Computed values

We ran DFT (r2SCAN) on the neutral silicon self-interstitial in Ge3Si3N8 (P-6) (supercell size: 28 atoms, reference: pure elements) and found that its E_form is 3.14 eV.
When a substitutional antimony impurity at the sulfur site (site 2 of 3) in PtTa2S6 (C2/m) (substituted fraction x = 1/18) is calculated with vdW-DF-cx, the DOS within ~0.4 eV of EF is 0.226 states/eV per atom.
We ran BLYP on a neutral titanium-on-rhodium antisite defect in YTi2Rh2 (I4/mmm) (supercell of 25 atoms) and found that its DOS within ~0.4 eV of EF is 0.972 states/eV per atom.
We ran hybrid DFT (HSE06) on the (0 1 0) BaAgSbSe3 surface (P21/m) (8.5 Å thick film) (remark: doubtful: it includes the strain energy of another functional's geometry) and found that its E_surf is 0.33 J/m².